Within r2SCAN meta-GGA, MoRu4Ga3 [I4/mmm] is found to have an imaginary part of the dielectric constant due to interband transitions at 3 eV of 28 and an imaginary part of the dielectric constant due to interband transitions at 5 eV of 11.
TiNiZn [Cmcm] was studied in r2SCAN meta-GGA, where its imaginary part of the dielectric constant due to interband transitions at 0.5 eV equals 84, its imaginary part of the dielectric constant due to interband transitions at 0.75 eV equals 59, its imaginary part of the dielectric constant due to interband transitions at 1 eV equals 41, its imaginary part of the dielectric constant due to interband transitions at 1.25 eV equals 29, its imaginary part of the dielectric constant due to interband transitions at 1.5 eV equals 21 and its imaginary part of the dielectric constant due to interband transitions at 2 eV equals 24.
Within r2SCAN meta-GGA, Ca2LaGaO [P4/mmm] is found to have an imaginary part of the dielectric constant due to interband transitions at 3 eV of 8.8 and an imaginary part of the dielectric constant due to interband transitions at 5 eV of 6.7.
TcOs [P-6m2] was studied in r2SCAN meta-GGA, where its imaginary part of the dielectric constant due to interband transitions at 0.5 eV equals 75, its imaginary part of the dielectric constant due to interband transitions at 0.75 eV equals 39, its imaginary part of the dielectric constant due to interband transitions at 1 eV equals 28, its imaginary part of the dielectric constant due to interband transitions at 1.25 eV equals 27, its imaginary part of the dielectric constant due to interband transitions at 1.5 eV equals 25 and its imaginary part of the dielectric constant due to interband transitions at 2 eV equals 25.
Zr2RhGe2 [C2/m] was studied in r2SCAN meta-GGA, where its imaginary part of the dielectric constant due to interband transitions at 3 eV equals 14 and its imaginary part of the dielectric constant due to interband transitions at 5 eV equals 11.
Within r2SCAN meta-GGA, MnAl [I41/amd] is found to have an imaginary part of the dielectric constant due to interband transitions at 3 eV of 13 and an imaginary part of the dielectric constant due to interband transitions at 5 eV of 8.4.
Ti2Ir2Sn [P4/mbm] was studied in r2SCAN meta-GGA, where its imaginary part of the dielectric constant due to interband transitions at 0.5 eV equals 45, its imaginary part of the dielectric constant due to interband transitions at 0.75 eV equals 45, its imaginary part of the dielectric constant due to interband transitions at 1 eV equals 46, its imaginary part of the dielectric constant due to interband transitions at 1.25 eV equals 45, its imaginary part of the dielectric constant due to interband transitions at 1.5 eV equals 31 and its imaginary part of the dielectric constant due to interband transitions at 2 eV equals 28.
CuZnGaF6 [P-31c] was studied in r2SCAN meta-GGA, where its imaginary part of the dielectric constant due to interband transitions at 0.5 eV equals 0.57, its imaginary part of the dielectric constant due to interband transitions at 0.75 eV equals 0.54, its imaginary part of the dielectric constant due to interband transitions at 1 eV equals 0.50, its imaginary part of the dielectric constant due to interband transitions at 1.25 eV equals 0.47, its imaginary part of the dielectric constant due to interband transitions at 1.5 eV equals 0.44 and its imaginary part of the dielectric constant due to interband transitions at 2 eV equals 0.44.